Computed values

Within r2SCAN+rVV10, indium incorporated on the tin sublattice in SnPtSe₄ (space group P2/m, No. 10) (on 1 of 4 sublattice sites) is found to have a density of states N(E) averaged over approximately EF ± 0.4 eV of 0.248 states/eV per atom.
Within DFT-PBEsol, zirconium incorporated on the indium sublattice in rh-In₂O₃ (on 1 of 12 sublattice sites) is found to have a substitution energy E_sub of -4.27 eV.